When the reaction Ga-O + H2S → Ga-SH + H-O of one molecule with one Ga-O bond in a-Ga₂O₃ (at one 1.85 Å bond picked as typical, with the attacked Ga bonded to 5 O, and the leaving O to 2 Ga at an angle of 126° to the bond, before the molecule comes) is calculated with r2SCAN+rVV10 (remark: a learned potential made the glass), the attacked-Ga Bader charge is 1.98 e and the AIM charge on the departing oxygen atom is -1.27 e.

When a Zn atom (bonded to 3 O; to 4 O without the defect; 1.87 Å from the defect) at an O vacancy (charge 0; the missing O was bonded to 4 Zn; nearest metals Zn at 1.6 Å, Zn at 1.8 Å, Zn at 1.9 Å, Zn at 2.1 Å and Zn at 3.5 Å) in amorphous In-Zn-O with In:Zn = 1:3 is calculated with HSE06 on r2SCAN geometries (remark: such values missed their lab check; a learned potential made the glass), the C_Q (e²qQ/h) of ⁶⁷Zn is 16.3 MHz.

When a surface Ru atom (bonded to 9 Ru, and to C and Zr of the adsorbate; 0.2 Å above the adsorbate-free surface's top heavy atom) beside intact adsorbed ZrCp(NMe2)3 on pristine Ru(0001) (coverage 0.99 per nm²) is calculated with r2SCAN+rVV10 (remark: partly dissociated, with a bond stretched by over 18%), the min. Ru-Ru bond distance is 2.67 angstrom, the max. Ru-Ru bond distance is 2.79 angstrom, the length of the Ru-C bond to the adsorbed species is 2.22 angstrom and the length of the Ru-Zr bond to the adsorbed species is 2.74 angstrom.

We ran HSE on the point defect W_{Hf} in polar orthorhombic hafnia [#29] (charge -3, spin 1/2, about C1 symmetry, nucleus: W with 5 O at 2.03 to 2.32 Å and 1 Hf at 2.92 Å, part of the defect and with the most spin) (remark: transition-metal guests' couplings missed their lab check; much of the isotropic part may be the PAW potential's error; the PAW potential made test molecules' isotropic parts too large; the electron may be partly the host's own; the orbital term is left out, and may be large; the isotropic part lacks core polarization; in a test radical the isotropic part was over 25% off the all-electron value) and found that its isotropic component of the ¹⁸³W hyperfine interaction is -80.1 MHz.

We ran PBEsol ΔSCF on r2SCAN+rVV10 geometries on a surface Cl atom (bonded to Hf of the adsorbate; 0.1 Å above the adsorbate-free surface's top heavy atom) beside reacted Hf(NMe2)4 (turned into C8H24ClHfN4 (with Cl from the slab, on Ge)) on 2×1-reconstructed Ge(100) slab with both atoms of every dimer singly Cl-terminated (coverage 0.78 per nm²) (remark: its lab check passed, but had no case like this; other products may be lower) and found that its binding energy E_b of the chlorine 2p3/2 level with respect to the vacuum level of the surface without adsorbates (calibrated to one measured line) is 203.51 eV.

We ran r2SCAN+rVV10 on restructured pre-fluorinated w-ZnO(10-10) carrying F, after O-to-F exchange of 2.2 O nm⁻² at 2 F per O removed (1.34 nm² cell) (remark: a rebuilt layer, which a real surface needn't reach) and found that its n_bb,broken per simulation cell is 11.

When an N dangling bond (backed by two Si) with O in place of the N (charge 0; 0.1 Å into the amorphous SiO2 from the interface; nearest its centre are O at 0.0 Å, Si at 1.6 Å and Si at 1.6 Å) in a stack of nitrided SiO₂ on Si₀.₇₅Ge₀.₂₅(110) pseudomorphically strained to Si is calculated with PBEsol on HSE06 geometries (remark: atoms' shifts narrowly missed their lab check; one small model of the interface), the initial-state ΔBE(Si 2p) due to the defect (single atom, lower ΔBE of 2 site types 1.6 Å from defect center) is 0.25 eV, the defect-induced initial-state Si 2p binding-energy shift for one atom 1.6 Å from the defect center (higher-valued of 2 site types at that distance) is 0.39 eV, the defect-induced O 1s core-level binding-energy shift without final-state effects, for an individual atom 2.5 Å from the defect centre is 0.05 eV, the defect-induced O 1s core-level binding-energy shift without final-state effects, for an individual atom 2.6 Å from the defect centre is 0.04 eV, the defect-induced N 1s core-level binding-energy shift without final-state effects, for an individual atom 2.8 Å from the defect centre is 0.06 eV and the defect-induced O 1s core-level binding-energy shift without final-state effects, for an individual atom 3.1 Å from the defect centre is -0.36 eV.

We ran unimolecular rate theory on r2SCAN-D4//PBE0-D3(BJ) on gaseous Al(acac)Cl2 (10 Pa in 100 Pa of N2, acac: acetylacetonate) (remark: the same calculation in ωB97M-V missed its lab check on main-group rates; faster routes may be missing) and found that its log10 of an upper bound on the total one-step unimolecular decomposition rate in s⁻¹ at 100 °C is -28.9, its log10 of an upper bound on the total one-step unimolecular decomposition rate in s⁻¹ at 200 °C is -18.2 and its log10 of an upper bound on the total one-step unimolecular decomposition rate in s⁻¹ at 300 °C is -11.3.